DFT results

nickel (Ni) (Fm-3m), (111)-oriented surface, 10.0 Å thin film
functional: DFT-LDA
net spin moment: 0.64 μ_B/atom

Ni₈Cu₃(100) slab (C2/m), 3.8 Å thin film
functional: HSE
net spin moment: 0.68 μ_B/atom